DFT results

r2SCAN predicts that AlSnSbO6 (P-31c, trigonal) has a hole mass (in the ab plane) of 18 m_e and a hole mass (along c) of 2.2 m_e. r2SCAN predicts that RhIrPd (Pmmn, orthorhombic) has a plasma frequency of 6.52 eV, a rms Fermi velocity of 4.03 ×10⁵ m/s, a resistivity times mean free path of 5.20 ×10⁻¹⁶ Ω m², a lowest plasma frequency of 5.77 eV, a highest plasma frequency of 7.20 eV and a resistivity times mean free path along best axis of 4.35 ×10⁻¹⁶ Ω m². r2SCAN+rVV10 gives RbBaYCl6 (P-31c, trigonal) a mean electron mass of 3.80 electron masses. r2SCAN gives Cu7Ag2Au2 (P-1, triclinic) a plasma frequency of 6.71 eV, a rms Fermi velocity of 9.21 ×10⁵ m/s, a resistivity times mean free path of 10.4 ×10⁻¹⁶ Ω m², a lowest plasma frequency of 6.26 eV, a highest plasma frequency of 7.14 eV and a resistivity times mean free path along best axis of 9.39 ×10⁻¹⁶ Ω m². HSE06 gives Ag3PbCl2F6 (C2/m, monoclinic) a sizes of the largest moments within atomic spheres (Ag) of 0.34 μB and a sizes of the largest moments within atomic spheres (Cl) of 0.12 μB. r2SCAN+U gives K2Np3O8(TeO3)2 (P-1, triclinic) a magnetisation of 0.033 T. r2SCAN predicts that Fe5Rh (P4/mmm, tetragonal) has a resistivity times mean free path along worst axis of 13.8 ×10⁻¹⁶ Ω m² and a spin polarisation of current of 47 %. r2SCAN predicts that La3Ni8Sn (R3m, rhombohedral) has a magnetisation of 0.041 T and a spin polarisation at Fermi level of 1 %.